First-principles data

amorphous ZrO2 on an amorphous Al2O3 substrate, O atom (bonded to 3 Al at 1.77 to 1.84 Å; 2.6 Å from the defect's centre; 3.8 Å into the amorphous Al2O3 from the other interface) at an O vacancy (charge +2; 5.2 Å into the amorphous Al2O3 from the interface) in a stack; r2SCAN ΔSCF on HSE06 geometries (remark: atoms' shifts narrowly missed their lab check; one small model of the interface; includes a wider rearrangement of the stack; includes this model's interface dipole); core-level O 1s binding-energy shift (relative to the mean line inside the amorphous ZrO2 without the defect): 1.35 eV